Calculated properties

WC gives Ba2NiF6 (space group P-3m1, no. 164) a ΔEf of -3.1 eV atom⁻¹.
r2SCAN meta-GGA predicts that Zr12Al5InN6 (space group P-62m, no. 189) has an electronic density of states near the Fermi level (within about 0.4 eV) of 0.371 states/eV per atom and an E_mix (ref. Zr2InN and Zr2AlN, both P63/mmc) of 3.069 meV per atom.
HSE06 hybrid DFT gives an As_Se center in CuGePSe (space group R3m, no. 160) (1 in 13) an electronic density of states near the Fermi level (within about 0.4 eV) of 0.121 states/eV per atom.
rev-vdW-DF2 predicts that Sc6SiGe2Br6 (space group C2/m, no. 12) has a ΔEf of -1.5 eV atom⁻¹.
HSE12s gives the (010) surface of PdCo3SiGe3 (space group Cm) (8.9 Å film) (remark: doubtful: it includes the strain energy of another functional's geometry) a surface energy of 1.6 J/m².
r2SCAN meta-GGA predicts that F substituting for O (5-fold site) in MgLa2TiO6 (space group C2/m) (1 in 18) has a total spin moment per cell of 1 μ_B and a largest on-site spin moment of 0.245 μ_B.
r2SCAN meta-GGA gives a Ni_Sn^0 center (6-fold site) in Ni3Sn4 (space group R-3m, no. 166) (28-atom cell) an electronic density of states near the Fermi level (within about 0.4 eV) of 0.489 states/eV per atom.
TM gives a (010) slab of Nb5V (space group C2/m, no. 12) (6.8 Å film) (remark: doubtful: it includes the strain energy of another functional's geometry) a surface energy of 2.4 J/m².
DFT (PBEsol) predicts that a (110) film of Co4Cu (about 12 Å thick ({210} on the underlying cubic axes), with Ru for the outermost Co) has an electronic density of states near the Fermi level (within about 0.2 eV) of 1.009 states/eV per atom, a degree of spin polarisation around EF of -38.80 % and a largest on-site spin moment of 1.695 μ_B.
DFT (PBEsol) predicts that the (100) surface of BeZnGe2As4 (space group I-42m) (13.8 Å film) has a WF of 4.5 eV.
DFT-LDA predicts that a Si_Al center (4-fold site) in RuPtAl4 (space group R-3m, no. 166) (1 in 16) (remark: doubtful: it includes the strain energy of another functional's geometry) has a substitutional energy of 0.1 eV.
DFT (PBEsol) predicts that a Cd_Ga center in Ti4GaN2 (space group Cmcm, no. 63) (1 in 6) has an electronic density of states near the Fermi level (within about 0.4 eV) of 0.458 states/eV per atom.
SevenNet-l3i5 (machine-learned potential) predicts that Ba2Sn2S3O3 (space group Fmmm, no. 69) has an atomic volume of 20 A^3/atom.
DFT (PBEsol) gives a (100) film of Mg3Hf2TiN6 (about 13 Å thick (on the ordered crystal's own axes)) an a of 3.119 Å, a b-axis length of 6.210 Å, an average nearest-neighbor distance of 2.115 Å and a thickness between the outermost atoms of 11.03 Å.
r2SCAN+SOC gives Sb substituting for Si in NbNi9Si2 (space group P4/mmm) (1 in 8) an electronic density of states near the Fermi level (within about 0.4 eV) of 0.534 states/eV per atom.
r2SCAN+D3(BJ)-ATM predicts that the (100) surface of CsTlCu2Cl4 (space group I222) (18.4 Å film) has a VBM depth below vacuum of 5.4 eV.
DFT (PBEsol) gives a (11-20) slab of Tl2MnSnCl6 (space group R-3, no. 148) (14.8 Å film) (remark: not the ground state; doubtful: the result may have an error that comes from the set-up or the analysis) a largest on-site spin moment of 4.336 μ_B.
r2SCAN+SOC predicts that the (101) surface of Nb2Cu (space group I4/mcm) (5.7 Å film) has an electronic density of states near the Fermi level (within about 0.2 eV) of 1.121 states/eV per atom.
r2SCAN meta-GGA predicts that Zr2N (space group I4_1/amd, no. 141) has an a of 4.522 Å, a lattice parameter c of 9.632 Å, a mass density of 6.624 g/cc, an average nearest-neighbor distance of 2.240 Å and a minimum interatomic distance of 2.240 Å.
HSE06 hybrid DFT gives Hf2Ta2CN3 (space group P-3m1, no. 164) an electronic density of states near the Fermi level (within about 0.2 eV) of 0.250 states/eV per atom.
r2SCAN+rVV10 gives the (100) surface of beta-WB (space group Cmcm) (4.7 Å film) a WF of 4.7 eV.
PET-MAD-S 1.6 (machine-learned potential) predicts that CaAsSe3 (space group P1, no. 1) has a bulk modulus K of 22 GPa.
vdW-DF-C09 predicts that a (001) slab of NbV2Ga2 (space group C2/m, no. 12) (14.5 Å film) (remark: doubtful: the cells may be in different spin or electronic states, so their differences needn't come from the stated change) has a WF of 3.3 eV.
r2SCAN meta-GGA gives a (100) slab of Ti2Co (space group I4/mcm, no. 140) (5.8 Å film) an electronic density of states near the Fermi level (within about 0.2 eV) of 1.510 states/eV per atom.
r2SCAN meta-GGA predicts that P substituting for C in Sc8C3Se3O (space group R-3m) (1 in 6) has an electronic density of states near the Fermi level (within about 0.4 eV) of 0.372 states/eV per atom.
DFT-LDA predicts that a Br_Se center (site 2 of 3) in Rb2Sb2SSe3 (space group P1, no. 1) (1 in 12) has a total spin moment per cell of 1 μ_B and a largest on-site spin moment of 0.721 μ_B.
r2SCAN+SOC gives a (100) slab of CaTi2Ga4 (space group I4/mmm, no. 139) (6.8 Å film) a computed energy band gap of 0.0 eV.
HSE06 hybrid DFT gives Cd substituting for Zn in Sr2ZnS3 (space group Pnma) (1 in 8) (remark: doubtful: it includes the strain energy of another functional's geometry) a substitutional energy of 0.6 eV.
rVV10 gives a sheet of HfSnS4 (space group Pmc2_1, no. 26) (2 layers) a cleaving energy of 0.4 J/m².
r2SCAN meta-GGA gives Ge3SiC (space group Cm) an a of 12.03 Å, a b-axis length of 3.671 Å, a lattice parameter c of 9.007 Å and a β (conventional cell) of 119.0 degrees.
DFT-LDA predicts that a (10-10) slab of Ni6Ge2Si (space group P-62m, no. 189) (16.7 Å film) has an electronic density of states near the Fermi level (within about 0.2 eV) of 0.472 states/eV per atom.
HSE06 hybrid DFT gives Ba2CaRuO6 (space group Fm-3m, no. 225) (remark: not the ground state) an atomic volume of 14 A^3/atom.